Simulation summary

D022 TaAl₃ in No. 139, Pd incorporated on the Al sublattice (site 2 of 2), sublattice concentration 1/27 / optB86b-vdW (remark: doubtful: it includes the strain energy of another functional's geometry) / substitutional energy: -0.45 eV
WAl₅ in No. 182, Fe incorporated on the Al sublattice (site 2 of 3), sublattice concentration 1/40 / N12 (remark: doubtful: it includes the strain energy of another functional's geometry) / substitutional energy: 0.67 eV
Mg2Y in I41/amd, Zr substituting for Y, 1 in 8 / DFT (PBEsol) / substitutional energy: 0.55 eV
SnSi₅Ge₆ in No. 3, As incorporated on the Ge sublattice (next to 3 Si and 1 Sn), sublattice concentration 1/12 / DFT (PBEsol) (remark: doubtful) / substitutional energy: 0.39 eV
NaCl-type PuSe, Ta incorporated on the Pu sublattice, sublattice concentration 1/16 / vdW-DF2 (remark: doubtful: it includes the strain energy of another functional's geometry) / substitutional energy: 4.03 eV
Hf₃TaAl₂C₂ in No. 156, Sc incorporated on the Hf sublattice (site 2 of 3), sublattice concentration 1/12 / MS-PBEl (remark: doubtful: it includes the strain energy of another functional's geometry) / substitutional energy: 0.57 eV
La5SnTe4 in I4/m, Y substituting for La (next to 1 Sn and 5 Te), 1 in 15 / optPBE-vdW / substitutional energy: 0.47 eV
V₃B₂ in No. 127, Br incorporated on the B sublattice, sublattice concentration 1/12 / AM05 (remark: doubtful: it includes the strain energy of another functional's geometry) / substitutional energy: 4.88 eV